Computed values

* wurtzite gallium(III) nitride (P6_3mc, no. 186), complex formed by a Si-on-Ga substitution and an In-on-Ga substitution, charge +1, C1 symmetry, local vibrational mode: the 5th highest of 7, in a phonon gap: r2SCAN meta-GGA (remark: its lab check passed, but had no case like this) harmonic wavenumber 400 cm^-1, harmonic frequency with the defect's ²⁸Si replaced by ³⁰Si 395 cm^-1, harmonic wavenumber after ¹⁴N → ¹⁵N isotope substitution at an N site 1.76 Å from the defect Si atom 399 cm^-1